Simulation summary

HSE06 on r2SCAN geometries predicts that an O atom (neighbours In at 2.09 Å (which has 5 O), In at 2.11 Å (6 O), In at 2.12 Å (6 O); 2.71 Å from the defect) at interstitial H (charge -1; as H on metal; nearest metals Zn at 1.7 Å, In at 1.9 Å, Zn at 2.4 Å, In at 3.1 Å and Ga at 3.5 Å) in a-InGaZnO<sub>4</sub> (remark: such values missed their lab check; a learned potential made the glass; usually not the lowest form at this charge) has an oxygen-17 quadrupolar coupling C_Q of 5.89 MHz and an asymmetry parameter of the nuclear quadrupole interaction of 0.68.